Simulation summary

With GGA-PBEsol, we obtain for ordered Mg0.4Zn0.6O (No. 44) (+2% uniaxial strain parallel to [100]) a conduction-band effective mass of 0.23 m₀.

Calculations on ordered Mg0.25Cd0.5Zn0.25Te (No. 6) (at 6 GPa) with GGA-PBEsol yield a conduction-band effective mass of 0.12 m₀.